DFT results

Mg5Ni3O8 in R-3m, neutral O vacancy (next to 3 Mg and 3 Ni), 32-atom cell / GGA-PBEsol / net spin moment of the cell 10.09 μB / largest spin moment on one atom 1.502 μB
Ba2HfOS3 in No. 71, phosphorus substitutional on sulfur (next to 1 Hf), 1-in-15 replacement / r²SCAN / net spin moment of the cell 1 μB
perovskite YGaO3, cadmium substitutional on gallium, 1-in-8 replacement / N12 / net spin moment of the cell 1 μB / largest spin moment on one atom 0.182 μB
Fr2CrSe2 in No. 72, bismuth substitutional on chromium, 1-in-6 replacement / HISS / net spin moment of the cell 21 μB / largest spin moment on one atom 3.934 μB
Zn3Se2Te in No. 21, iron substitutional on zinc (next to 3 Se and 1 Te), 1-in-12 replacement / GGA-PBEsol / net spin moment of the cell 4 μB / largest spin moment on one atom 3.172 μB
MoVPt2Se8 in No. 3, neutral missing selenium atom (site 2 of 4), simulation box of 24 atoms / rVV10 / net spin moment of the cell 0.000 μB / largest spin moment on one atom 0.000 μB
AcGaF6 in No. 166, neutral interstitial fluorine, simulation box of 24 atoms / GGA-PBEsol / net spin moment of the cell 1 μB / largest spin moment on one atom 0.370 μB
KO2Cl in No. 63, selenium substitutional on chlorine, 1-in-8 replacement / OFR2 / net spin moment of the cell 1 μB / largest spin moment on one atom 0.294 μB
In6AlN7 in No. 160, germanium substitutional on nitrogen (site 5 of 7), doped with 14.3% germanium / vdW-DF-cx (remark: doubtful) / net spin moment of the cell 0.156 μB / largest spin moment on one atom 0.096 μB
BiN9 in No. 2, neutral missing nitrogen atom (site 9 of 9), simulation box of 40 atoms / optB88-vdW / net spin moment of the cell 1 μB / largest spin moment on one atom 0.342 μB
KSbO3 in No. 227, titanium substitutional on antimony, 1-in-8 replacement / r²SCAN / net spin moment of the cell 0.999 μB / largest spin moment on one atom 0.128 μB
Cs2RuCl2Br4 in No. 139, neutral chlorine on the bromine site, simulation box of 36 atoms / HSE12s / net spin moment of the cell 8 μB / largest spin moment on one atom 1.782 μB
Zn3Ta2O8 in No. 15, lanthanum substitutional on tantalum, 1-in-4 replacement / r²SCAN / net spin moment of the cell 2 μB / largest spin moment on one atom 0.591 μB
ScCr2Pd9 in No. 123, neutral missing palladium atom (site 1 of 4), simulation box of 48 atoms / GGA-PBEsol (remark: not the ground state; doubtful) / net spin moment of the cell 21.07 μB
Ba2V3O9 in No. 4, titanium substitutional on vanadium (site 3 of 3), 1-in-6 replacement / AM05 / net spin moment of the cell 1 μB / largest spin moment on one atom 0.922 μB
Mg2TaN3 in No. 15, silicon substitutional on nitrogen (next to 3 Mg and 2 Ta), 1-in-24 replacement / BLYP / net spin moment of the cell 0.999 μB / largest spin moment on one atom 0.234 μB
BiInO3 in No. 161, germanium substitutional on bismuth, 1-in-8 replacement / SOGGA / net spin moment of the cell 0.999 μB / largest spin moment on one atom 0.325 μB
hexagonal AgNiO2 in No. 194, neutral missing nickel atom, simulation box of 32 atoms / HISS / net spin moment of the cell 4 μB
Ba4SeTe3 in No. 65, neutral missing barium atom (next to 2 Se and 4 Te), simulation box of 32 atoms / r2SCAN+D3(BJ) (remark: doubtful: the moment doesn't fit the electron count, so bands are partly filled on this k-mesh) / net spin moment of the cell 1.538 μB / largest spin moment on one atom 0.408 μB
Ga7Te10 in No. 155, silver substitutional on gallium (site 1 of 3), 1-in-14 replacement / r2SCAN+rVV10 (remark: doubtful) / net spin moment of the cell 0.250 μB / largest spin moment on one atom 0.025 μB
ilmenite-type CaSnO3, iridium substitutional on tin, 1-in-8 replacement / DFT-LDA / net spin moment of the cell 1 μB / largest spin moment on one atom 0.600 μB
VPd4Cu3 in No. 51, molybdenum substitutional on vanadium, 1-in-4 replacement / GGA-PBEsol (remark: doubtful) / net spin moment of the cell 0.384 μB
α-Cu3V2O8 in P-1, Al substituting for Cu (4-fold site), 1 in 6 / GAM / net spin moment of the cell 4 μB / largest spin moment on one atom 0.512 μB
V2MnBr6 in No. 12, neutral manganese on the vanadium site, simulation box of 27 atoms / r2SCAN+rVV10 (remark: not the ground state) / net spin moment of the cell 35 μB / largest spin moment on one atom 4.618 μB